Calculated properties

Crystal; Symmetry; System; Functional; Remark; Formation energy [eV/atom]
orthorhombic Ag3Au; Cmcm; -; rMS-RPBEl; doubtful: it includes the strain energy of another functional's geometry; -0.03
Ge2Bi2S5; P-3m1; sheet, 1 layer; rVV10; -; -0.40
FeCoNi10; C2/m; -; r2SCAN meta-GGA; doubtful: two programs disagree under PBEsol; -0.04
monoclinic SnZrS2Se2; C2/m; 2D slab, 1-layer; r2SCAN+rVV10; doubtful: it includes the strain energy of another functional's geometry; -1.00
Y2ScN3; Immm; -; HSE06 hybrid DFT; -; -1.87
orthorhombic AlSc3Ba6O12; Amm2; -; DFT (PBEsol); -; -3.07
monoclinic ordered Sn0.8Ge0.2SSe; Cm; -; r2SCAN+D3(BJ); -; -0.44
orthorhombic Ru6ZrHf5; Cmmm; -; HSE06 hybrid DFT; doubtful: it includes the strain energy of another functional's geometry; -0.99